crystal  symmetry  system  functional  result
Ta3CrMo2  P4/mmm, tetragonal  constrained to the Ta3WMo2 lattice  hybrid DFT (HSE06)  calculated VBM–CBM gap 0.00 eV
KGaO2  I-42d  -  DFT (LDA)  lowest optical-branch frequency at the BZ center (negative for an imaginary mode) 118.8 cm^-1